## gaseous InC7H16N in the saturated vapor over solid In2(C5H10N)2(Me)4 (C5H10N has SMILES [NH-]C1CCCC1), molecular crystal, space group P21, hypothetical packing copied from the Al analogue
r²SCAN+rVV10//rev-vdW-DF2 results
remark: the same calculation in rev-vdW-DF2 missed its lab check on differences between like compounds; melting and decomposition are ignored; the real compound may be bridged, and far less volatile
mole fraction at T(P_vap = 1 Torr): 3e-07

## gaseous Cd2(C7H14NS2)4 in the saturated vapor over solid Cd2(C7H14NS2)4 (C7H14NS2 has SMILES CC(C)N(C(=S)[S-])C(C)C), molecular crystal, space group P21/c, 2 formula units per primitive cell
rev-vdW-DF2 results
remark: this method missed its lab check on differences between like compounds; melting and decomposition are ignored; this method overstates metal-organics' vapor pressures, on average over tenfold; this functional's sublimation energies depend on the pseudopotentials
mole fraction at T(P_vap = 1 Torr): 2.2e-06

## gaseous AlC12H25N2 in the saturated vapor over solid Al2(C8H15N2)2(Et)4 (C8H15N2 has SMILES CCC(C)N=C1CCC[N-]1), molecular crystal, space group P21/c, 2 formula units per primitive cell
r²SCAN-D4//rev-vdW-DF2 results
remark: the same calculation in rev-vdW-DF2 missed its lab check on differences between like compounds; melting and decomposition are ignored; this method overstates metal-organics' vapor pressures, on average over tenfold
mole fraction at T(P_vap = 1 Torr): 1

## gaseous BiC4H10 in the saturated vapor over solid Bi2(Et)4, molecular crystal, space group P21/c, 2 formula units per primitive cell
rev-vdW-DF2 results
remark: this method missed its lab check on differences between like compounds; melting and decomposition are ignored; this method overstates metal-organics' vapor pressures, on average over tenfold; this functional's sublimation energies depend on the pseudopotentials
mole fraction at T(P_vap = 1 Torr): 5.4e-09

## gaseous Al2(NMe2)4(Me)2 in the saturated vapor over solid Al2(NMe2)4(Me)2, molecular crystal, space group P21/c, 4 formula units per primitive cell, hypothetical packing copied from the Ga analogue, an ordered model of a disordered crystal
PBE0-D4//rev-vdW-DF2 results
remark: the same calculation in rev-vdW-DF2 missed its lab check on differences between like compounds; melting and decomposition are ignored; this method overstates metal-organics' vapor pressures, on average over tenfold
mole fraction at T(P_vap = 1 Torr): 1

## gaseous InC6H13O3 in the saturated vapor over solid In2(C4H7O3)2(Me)4 (C4H7O3 has SMILES COC(=O)C(C)[O-]), molecular crystal, space group P1, 1 formula unit per primitive cell
r²SCAN-D4//rev-vdW-DF2 results
remark: the same calculation in rev-vdW-DF2 missed its lab check on differences between like compounds; melting and decomposition are ignored; this method overstates metal-organics' vapor pressures, on average over tenfold; a very soft mode may overstate the entropy and pressure
mole fraction at T(P_vap = 1 Torr): 5e-07

## gaseous GaC7H10N in the saturated vapor over solid Ga2(C5H4N)2(Me)4 (C5H4N has SMILES [c-]1ccccn1), molecular crystal, space group C2/c, 4 formula units per primitive cell, an ordered model of a disordered crystal
rev-vdW-DF2 results
remark: this method missed its lab check on differences between like compounds; melting and decomposition are ignored; this method overstates metal-organics' vapor pressures, on average over tenfold; this functional's sublimation energies depend on the pseudopotentials
mole fraction at T(P_vap = 1 Torr): 1.5e-05

## gaseous HfC20H40O5 in the saturated vapor over solid Hf2(thd)2(OiPr)6, molecular crystal, space group P-1, 1 formula unit per primitive cell, an ordered model of a disordered crystal
PBE0-D4//rev-vdW-DF2 results
remark: the same calculation in rev-vdW-DF2 missed its lab check on differences between like compounds; melting and decomposition are ignored; this method overstates metal-organics' vapor pressures, on average over tenfold; a very soft mode may overstate the entropy and pressure
mole fraction at T(P_vap = 1 Torr): 0.079

## gaseous MnC12H17N3 in the saturated vapor over solid Mn2(C7H12N3)2(C5H5)2 (C7H12N3 has SMILES C1CN=C2[N-]CCCN2C1), molecular crystal, space group P-1, 1 formula unit per primitive cell
r²SCAN-D4//rev-vdW-DF2 results
remark: the same calculation in rev-vdW-DF2 missed its lab check on differences between like compounds; melting and decomposition are ignored; this method overstates metal-organics' vapor pressures, on average over tenfold; the crystal's bond lengths may be wrong, to judge by measurements; a very soft mode may overstate the entropy and pressure
mole fraction at T(P_vap = 1 Torr): 0.11

## gaseous Be2Cl4 in the saturated vapor over solid BeCl2, framework structure, space group I41/acd, 16 formula units per primitive cell
r²SCAN+rVV10//rev-vdW-DF2 results
remark: the same calculation in rev-vdW-DF2 missed its lab check on differences between like compounds; melting and decomposition are ignored
mole fraction at T(P_vap = 1 Torr): 0.27

## gaseous CuC7H12N3 in the saturated vapor over solid Cu2(C7H12N3)2 (C7H12N3 has SMILES C1CN=C2[N-]CCCN2C1), molecular crystal, space group P21/c, 2 formula units per primitive cell
r²SCAN-D4//rev-vdW-DF2 results
remark: the same calculation in rev-vdW-DF2 missed its lab check on differences between like compounds; melting and decomposition are ignored; this method overstates metal-organics' vapor pressures, on average over tenfold
mole fraction at T(P_vap = 1 Torr): 4.8e-15